cubic Y2O3, Al(Y), charge +1, spin 1/2, on the Y site with 6 O at a mean 2.28 Å, about C1 symmetry, nucleus: Y with 6 O at 2.23 to 2.39 Å, 2.23 Å from the atom with the most spin; HSE06 (remark: the isotropic part lacks core polarization); principal ⁸⁹Y hyperfine value (smallest in size): 8.75 MHz; principal ⁸⁹Y hyperfine value (middle in size): 9.00 MHz; principal ⁸⁹Y hyperfine value (largest in size): 9.51 MHz
baddeleyite (ZrO2), Ti(Zr)-Y(Zr) complex, charge 0, spin 1/2, about C1 symmetry, nucleus: Y with 7 O at 2.16 to 2.47 Å, part of the defect, 4.61 Å from the atom with the most spin; HSE06 (remark: a lower, rearranged state exists; the isotropic part lacks core polarization); principal ⁸⁹Y hyperfine value (smallest in size): -3.56 MHz; principal ⁸⁹Y hyperfine value (middle in size): -3.59 MHz; principal ⁸⁹Y hyperfine value (largest in size): -6.83 MHz